Calculated properties

rhombohedral Ti<sub>8</sub>C<sub>4</sub>H [#166] by r²SCAN => E<sub>f</sub> -0.76 eV per atom
orthorhombic TaMoTe<sub>4</sub> [#31] by r2SCAN+D4 => density 8.31 g/cm^3, decomposition energy (negative if stable) 5 meV atom⁻¹, density of states at the Fermi energy 0.30 per eV per atom